Computed values

crystal, symmetry, case, method, remark, result
marcasite FeS2, Pnnm, "Cl substituting for S, 1 in 16", PBE, -, total magnetic moment per cell 0.990 Bohr magnetons; largest single-site spin moment (m_max) 0.305 Bohr magnetons
InGaAl2N4, P-42m, "Hg_Al defect, site fraction 1/8", r2SCAN, -, total magnetic moment per cell 0.999 Bohr magnetons; largest single-site spin moment (m_max) 0.127 Bohr magnetons
GeSi2N4, Pm, "C_N defect (site 4 of 8), site fraction 1/16", PBE+D3(BJ), -, total magnetic moment per cell 1 Bohr magnetons; largest single-site spin moment (m_max) 0.540 Bohr magnetons
body-centered tetragonal lithium boron nitride, -, "C_N defect, site fraction 1/8", PBEsol, doubtful, total magnetic moment per cell 1 Bohr magnetons
TiRuIr2O8, Pmmm, "Ru_Ir^{0} defect (site 2 of 2), supercell of 24 atoms", PBE, doubtful, total magnetic moment per cell 0.788 Bohr magnetons
α-quartz BeF2, P3121, "O substituting for F, 1 in 18", PBE, -, total magnetic moment per cell 1 Bohr magnetons; largest single-site spin moment (m_max) 0.661 Bohr magnetons
SiGe, P3m1, "P_Si defect (site 4 of 6), site fraction 1/18", PBEsol, doubtful, total magnetic moment per cell 0.229 Bohr magnetons; largest single-site spin moment (m_max) 0.013 Bohr magnetons
Mg2Zn3S5, R3m, "Sb substituting for Mg (site 2 of 2), 1 in 8", PW91, -, total magnetic moment per cell 1 Bohr magnetons; largest single-site spin moment (m_max) 0.230 Bohr magnetons
beta-Zr2N2S, -, "As_S defect, As doping level: 25%", PBE, doubtful, total magnetic moment per cell 0.102 Bohr magnetons; largest single-site spin moment (m_max) 0.051 Bohr magnetons
antifluorite magnesium germanide, Fm-3m, "Al_Ge defect, site fraction 1/8", PBEsol, doubtful, total magnetic moment per cell 0.407 Bohr magnetons; largest single-site spin moment (m_max) 0.057 Bohr magnetons
WMoO6, Pc, "V substituting for W, 1 in 4", PBEsol, doubtful, total magnetic moment per cell 0.371 Bohr magnetons; largest single-site spin moment (m_max) 0.034 Bohr magnetons
PdNi, P-6m2, "Au_Ni defect, site fraction 1/18", PBEsol, doubtful, total magnetic moment per cell 16.2 Bohr magnetons
8H-zinc sulphide, P6_3mc, "Sb_S defect (site 4 of 4), Sb doping level: 4.17%", PBE, "doubtful: the moment doesn't fit the electron count, so bands are partly filled on this k-mesh", total magnetic moment per cell 0.750 Bohr magnetons; largest single-site spin moment (m_max) 0.170 Bohr magnetons
magnesite (magnesium carbonate), -, "B_C defect, B doping level: 12.5%", MS2, -, total magnetic moment per cell 1 Bohr magnetons; largest single-site spin moment (m_max) 0.248 Bohr magnetons
epsilon-gallium telluride, P-6m2, "Ge_Ga defect (site 1 of 2), site fraction 1/16", PBE+D3(BJ), "doubtful: the moment doesn't fit the electron count, so bands are partly filled on this k-mesh", total magnetic moment per cell 0.712 Bohr magnetons; largest single-site spin moment (m_max) 0.061 Bohr magnetons
bismuth antimonate, Cmmm, "V_Bi^{0} defect, supercell of 24 atoms", AM05, doubtful, total magnetic moment per cell 0.425 Bohr magnetons; largest single-site spin moment (m_max) 0.050 Bohr magnetons
wurtzite indium nitride, P6_3mc, "C_N defect, site fraction 1/18", r2SCAN, "doubtful: the moment doesn't fit the electron count, so bands are partly filled on this k-mesh", total magnetic moment per cell 0.850 Bohr magnetons; largest single-site spin moment (m_max) 0.179 Bohr magnetons
Li2PNO2, Cmc2_1, "N_i^{0} defect, supercell of 48 atoms", PBE+D3, -, total magnetic moment per cell 1 Bohr magnetons; largest single-site spin moment (m_max) 0.352 Bohr magnetons
In2AlGaTe4, P3m1, "Ge_Al defect, site fraction 1/4", LDA, "doubtful: the moment doesn't fit the electron count, so bands are partly filled on this k-mesh", total magnetic moment per cell 0.556 Bohr magnetons; largest single-site spin moment (m_max) 0.124 Bohr magnetons
4H-SnS2, P63mc, "P substituting for S (site 2 of 2), 1 in 16", RPBE+D3, doubtful, total magnetic moment per cell 0.924 Bohr magnetons
Al2AsP, P-4m2, "Al_As^{0} defect, supercell of 32 atoms", vdW-DF-cx, "doubtful: the moment doesn't fit the electron count, so bands are partly filled on this k-mesh", total magnetic moment per cell 1.666 Bohr magnetons; largest single-site spin moment (m_max) 0.478 Bohr magnetons
MgZnO2, P3m1, "P_O defect (next to 3 Mg and 1 Zn), site fraction 1/18", r2SCAN, -, total magnetic moment per cell 1 Bohr magnetons; largest single-site spin moment (m_max) 0.316 Bohr magnetons
Te6O11Br2, Cmcm, "O_i^{0} defect, supercell of 38 atoms", r2SCAN+D3(BJ), -, total magnetic moment per cell 2 Bohr magnetons; largest single-site spin moment (m_max) 1.369 Bohr magnetons
BaBe3O4, P-62c, "Cl_O defect (5-fold site), site fraction 1/32", PBEsol, -, total magnetic moment per cell 1 Bohr magnetons; largest single-site spin moment (m_max) 0.030 Bohr magnetons